DFT results

According to r2SCAN, Al4 Co1 Nb4 Pt3 in Pm has a shortest distance from Pt to its first shell of neighbours of 2.412 Å and a longest distance from Pt to its first shell of neighbours of 2.538 Å.